Computed values

tetragonal HfAu (P4/nmm, no. 129) by RPBE + Boltzmann transport with electron-phonon scattering (remark: the same calculation in r2SCAN missed its lab check) => electron-phonon resistivity at 295 K along [100] 14.6 uOhm cm, ρ<sub>ph</sub> along the c axis at 295 K 26.4 uOhm cm, resistivity due to phonon scattering at T = 295 K (1/σ<sub>avg</sub>, with σ averaged over directions) 17.2 uOhm cm, λ<sub>mfp</sub> at 295 K, from ρλ/ρ<sub>e</sub>-ph 8.73 nm
hexagonal PtPb (P6<sub>3</sub>/mmc, no. 194) by r2SCAN + spin-orbit coupling + Boltzmann transport (remark: the same calculation in r2SCAN missed its lab check) => electron-phonon resistivity at 295 K along [100] 17.2 uOhm cm, ρ<sub>ph</sub> along the c axis at 295 K 37.1 uOhm cm, average electrical resistivity over crystal directions at 295 K, phonon scattering only 20.9 uOhm cm
Cu3Au-type ScIr<sub>3</sub> by r2SCAN + Boltzmann transport with electron-phonon scattering (remark: this method missed its lab check) => ρ<sub>ph</sub>(295 K) 21.3 uOhm cm, λ<sub>mfp</sub> at 295 K, from ρλ/ρ<sub>e</sub>-ph 2.94 nm
full-Heusler LiRhGa<sub>2</sub> by r2SCAN + spin-orbit coupling + Boltzmann transport (remark: the same calculation in r2SCAN missed its lab check) => ρ<sub>ph</sub>(295 K) 16.9 uOhm cm, ρ<sub>ph</sub>(373 K) 21.6 uOhm cm, ρ<sub>ph</sub>(673 K) 39.2 uOhm cm
h-Al<sub>2</sub>Ti, axes labelled so that a is shorter than b by r2SCAN + Boltzmann transport (remark: this method missed its lab check) => electron-phonon resistivity at 295 K along [100] 11.9 uOhm cm, b-axis phonon-limited resistivity at 295 K 16.7 uOhm cm, ρ<sub>ph</sub> along the c axis at 295 K 22.0 uOhm cm, average electrical resistivity over crystal directions at 295 K, phonon scattering only 15.9 uOhm cm
cubic LiIrIn<sub>2</sub> (Fm-3m, no. 225) by RPBE + Boltzmann transport with electron-phonon scattering (remark: the same calculation in r2SCAN missed its lab check) => ρ<sub>ph</sub>(295 K) 10.7 uOhm cm, λ<sub>mfp</sub> at 295 K, from ρλ/ρ<sub>e</sub>-ph 9.43 nm
LaPd (Cmcm) by RPBE + Boltzmann transport (remark: the same calculation in r2SCAN missed its lab check) => electron-phonon resistivity at 295 K along [100] 21.4 uOhm cm, b-axis phonon-limited resistivity at 295 K 26.6 uOhm cm, ρ<sub>ph</sub> along the c axis at 295 K 15.4 uOhm cm, average electrical resistivity over crystal directions at 295 K, phonon scattering only 20.1 uOhm cm
B2 MgAu (Pm-3m, no. 221) by r2SCAN + Boltzmann transport with electron-phonon scattering (remark: this method missed its lab check) => ρ<sub>ph</sub>(295 K) 5.74 uOhm cm, λ<sub>mfp</sub> at 295 K, from ρλ/ρ<sub>e</sub>-ph 15.3 nm
hcp osmium by RPBE + Boltzmann transport => electron-phonon resistivity at 295 K along [100] 9.03 uOhm cm, ρ<sub>ph</sub> along the c axis at 295 K 6.11 uOhm cm, average electrical resistivity over crystal directions at 295 K, phonon scattering only 7.79 uOhm cm
hexagonal AlB<sub>2</sub> (aluminum diboride) (P6/mmm, no. 191) by RPBE + Boltzmann transport (remark: the same calculation in r2SCAN missed its lab check) => electron-phonon resistivity at 295 K along [100] 4.03 uOhm cm, ρ<sub>ph</sub> along the c axis at 295 K 3.56 uOhm cm, average electrical resistivity over crystal directions at 295 K, phonon scattering only 3.86 uOhm cm
tetragonal Hf<sub>2</sub>Au (I4/mmm, no. 139) by PBEsol + Boltzmann transport with electron-phonon scattering (remark: the same calculation in r2SCAN missed its lab check) => electron-phonon resistivity at 295 K along [100] 26.8 uOhm cm, ρ<sub>ph</sub> along the c axis at 295 K 27.3 uOhm cm, resistivity due to phonon scattering at T = 295 K (1/σ<sub>avg</sub>, with σ averaged over directions) 27.0 uOhm cm, λ<sub>mfp</sub> at 295 K, from ρλ/ρ<sub>e</sub>-ph 7.40 nm
cubic CuBe (Pm-3m, no. 221) by PBEsol + Boltzmann transport with electron-phonon scattering (remark: the same calculation in r2SCAN missed its lab check) => ρ<sub>ph</sub>(295 K) 3.99 uOhm cm, λ<sub>mfp</sub> at 295 K, from ρλ/ρ<sub>e</sub>-ph 15.8 nm
tetragonal CaNi<sub>2</sub>P<sub>2</sub> (I4/mmm, no. 139) by RPBE + Boltzmann transport (remark: the same calculation in r2SCAN missed its lab check) => electron-phonon resistivity at 295 K along [100] 19.3 uOhm cm, ρ<sub>ph</sub> along the c axis at 295 K 9.97 uOhm cm, average electrical resistivity over crystal directions at 295 K, phonon scattering only 14.7 uOhm cm
D022 niobium trialuminide by RPBE + Boltzmann transport with electron-phonon scattering (remark: the same calculation in r2SCAN missed its lab check) => electron-phonon resistivity at 295 K along [100] 27.6 uOhm cm, ρ<sub>ph</sub> along the c axis at 295 K 22.5 uOhm cm, resistivity due to phonon scattering at T = 295 K (1/σ<sub>avg</sub>, with σ averaged over directions) 25.7 uOhm cm, λ<sub>mfp</sub> at 295 K, from ρλ/ρ<sub>e</sub>-ph 28.7 nm
hexagonal CaCu<sub>5</sub> (P6/mmm, no. 191) by PBEsol + Boltzmann transport (remark: the same calculation in r2SCAN missed its lab check) => electron-phonon resistivity at 295 K along [100] 6.27 uOhm cm, ρ<sub>ph</sub> along the c axis at 295 K 3.76 uOhm cm, average electrical resistivity over crystal directions at 295 K, phonon scattering only 5.13 uOhm cm
hexagonal BaPdAs (P-6m2, no. 187) by RPBE + Boltzmann transport with electron-phonon scattering (remark: the same calculation in r2SCAN missed its lab check; without dispersion, so weakly bound layers or chains may lie too far apart) => electron-phonon resistivity at 295 K along [100] 24.9 uOhm cm, ρ<sub>ph</sub> along the c axis at 295 K 403 uOhm cm, resistivity due to phonon scattering at T = 295 K (1/σ<sub>avg</sub>, with σ averaged over directions) 36.2 uOhm cm, λ<sub>mfp</sub> at 295 K, from ρλ/ρ<sub>e</sub>-ph 4.30 nm
Ga (Cmce), axes a < c < b by RPBE + Boltzmann transport with electron-phonon scattering => electron-phonon resistivity at 295 K along [100] 9.39 uOhm cm, b-axis phonon-limited resistivity at 295 K 56.8 uOhm cm, ρ<sub>ph</sub> along the c axis at 295 K 20.3 uOhm cm, resistivity due to phonon scattering at T = 295 K (1/σ<sub>avg</sub>, with σ averaged over directions) 17.3 uOhm cm, λ<sub>mfp</sub> at 295 K, from ρλ/ρ<sub>e</sub>-ph 9.51 nm
Ti2Cd (I4/mmm) by r2SCAN + Boltzmann transport with electron-phonon scattering (remark: this method missed its lab check) => electron-phonon resistivity at 295 K along [100] 33.1 uOhm cm, ρ<sub>ph</sub> along the c axis at 295 K 37.3 uOhm cm, resistivity due to phonon scattering at T = 295 K (1/σ<sub>avg</sub>, with σ averaged over directions) 34.4 uOhm cm, λ<sub>mfp</sub> at 295 K, from ρλ/ρ<sub>e</sub>-ph 6.01 nm
rhombohedral SrCu<sub>2</sub>Ga (R-3m, no. 166) by r2SCAN + spin-orbit coupling + Boltzmann transport (remark: the same calculation in r2SCAN missed its lab check) => electron-phonon resistivity at 295 K along [100] 9.91 uOhm cm, ρ<sub>ph</sub> along the c axis at 295 K 96.6 uOhm cm, average electrical resistivity over crystal directions at 295 K, phonon scattering only 14.1 uOhm cm
L12 ZrRh<sub>3</sub> by r2SCAN + spin-orbit coupling + Boltzmann transport (remark: the same calculation in r2SCAN missed its lab check) => ρ<sub>ph</sub>(295 K) 12.0 uOhm cm, ρ<sub>ph</sub>(373 K) 15.3 uOhm cm, ρ<sub>ph</sub>(673 K) 27.6 uOhm cm
tetragonal AgO (silver(II) oxide) (P4<sub>2</sub>/mmc, no. 131) by PBEsol + Boltzmann transport with electron-phonon scattering (remark: the same calculation in r2SCAN missed its lab check) => electron-phonon resistivity at 295 K along [100] 95.6 uOhm cm, ρ<sub>ph</sub> along the c axis at 295 K 56.5 uOhm cm, resistivity due to phonon scattering at T = 295 K (1/σ<sub>avg</sub>, with σ averaged over directions) 77.7 uOhm cm, λ<sub>mfp</sub> at 295 K, from ρλ/ρ<sub>e</sub>-ph 2.19 nm
Heusler ScPd<sub>2</sub>In (Fm-3m, no. 225) by RPBE + Boltzmann transport with electron-phonon scattering (remark: the same calculation in r2SCAN missed its lab check; the lattice has imaginary phonons at 295 K in one or more functionals) => ρ<sub>ph</sub>(295 K) 17.8 uOhm cm, λ<sub>mfp</sub> at 295 K, from ρλ/ρ<sub>e</sub>-ph 5.76 nm
rhombohedral LaNi<sub>2</sub>Si (R-3m, no. 166) by PBEsol + Boltzmann transport (remark: the same calculation in r2SCAN missed its lab check) => electron-phonon resistivity at 295 K along [100] 14.1 uOhm cm, ρ<sub>ph</sub> along the c axis at 295 K 46.7 uOhm cm, average electrical resistivity over crystal directions at 295 K, phonon scattering only 18.4 uOhm cm
hexagonal BaPt (P6<sub>3</sub>/mmc, no. 194) by RPBE + Boltzmann transport with electron-phonon scattering (remark: the same calculation in r2SCAN missed its lab check) => electron-phonon resistivity at 295 K along [100] 32.0 uOhm cm, ρ<sub>ph</sub> along the c axis at 295 K 31.0 uOhm cm, resistivity due to phonon scattering at T = 295 K (1/σ<sub>avg</sub>, with σ averaged over directions) 31.7 uOhm cm, λ<sub>mfp</sub> at 295 K, from ρλ/ρ<sub>e</sub>-ph 18.3 nm
cubic Laves phase Al2Lu (Fd-3m) by PBEsol + Boltzmann transport (remark: the same calculation in r2SCAN missed its lab check) => ρ<sub>ph</sub>(295 K) 24.3 uOhm cm, ρ<sub>ph</sub>(373 K) 31.2 uOhm cm, ρ<sub>ph</sub>(673 K) 54.2 uOhm cm
V2B3 (Cmcm) by PBEsol + Boltzmann transport (remark: the same calculation in r2SCAN missed its lab check) => electron-phonon resistivity at 295 K along [100] 11.5 uOhm cm, b-axis phonon-limited resistivity at 295 K 14.6 uOhm cm, ρ<sub>ph</sub> along the c axis at 295 K 8.94 uOhm cm, average electrical resistivity over crystal directions at 295 K, phonon scattering only 11.2 uOhm cm
tetragonal LuAu<sub>2</sub> (I4/mmm, no. 139) by r2SCAN + Boltzmann transport with electron-phonon scattering (remark: this method missed its lab check) => electron-phonon resistivity at 295 K along [100] 8.76 uOhm cm, ρ<sub>ph</sub> along the c axis at 295 K 7.07 uOhm cm, resistivity due to phonon scattering at T = 295 K (1/σ<sub>avg</sub>, with σ averaged over directions) 8.11 uOhm cm, λ<sub>mfp</sub> at 295 K, from ρλ/ρ<sub>e</sub>-ph 19.0 nm
tetragonal V<sub>3</sub>B<sub>2</sub> (P4/mbm, no. 127) by PBEsol + Boltzmann transport (remark: the same calculation in r2SCAN missed its lab check) => electron-phonon resistivity at 295 K along [100] 11.1 uOhm cm, ρ<sub>ph</sub> along the c axis at 295 K 6.46 uOhm cm, average electrical resistivity over crystal directions at 295 K, phonon scattering only 8.94 uOhm cm
cubic Cd<sub>3</sub>In (Pm-3m, no. 221) by RPBE + Boltzmann transport with electron-phonon scattering (remark: the same calculation in r2SCAN missed its lab check; the lattice has imaginary phonons at 295 K in one or more functionals) => ρ<sub>ph</sub>(295 K) 14.2 uOhm cm, λ<sub>mfp</sub> at 295 K, from ρλ/ρ<sub>e</sub>-ph 6.73 nm
L1₁-ordered PtCu by RPBE + Boltzmann transport (remark: the same calculation in r2SCAN missed its lab check) => electron-phonon resistivity at 295 K along [100] 3.23 uOhm cm, ρ<sub>ph</sub> along the c axis at 295 K 4.97 uOhm cm, average electrical resistivity over crystal directions at 295 K, phonon scattering only 3.65 uOhm cm
Heusler LuCu<sub>2</sub>In (Fm-3m, no. 225) by RPBE + Boltzmann transport with electron-phonon scattering (remark: the same calculation in r2SCAN missed its lab check) => ρ<sub>ph</sub>(295 K) 15.0 uOhm cm, λ<sub>mfp</sub> at 295 K, from ρλ/ρ<sub>e</sub>-ph 9.17 nm
CsCl-type RuGa by r2SCAN + Boltzmann transport with electron-phonon scattering (remark: this method missed its lab check) => ρ<sub>ph</sub>(295 K) 10.3 uOhm cm, λ<sub>mfp</sub> at 295 K, from ρλ/ρ<sub>e</sub>-ph 5.67 nm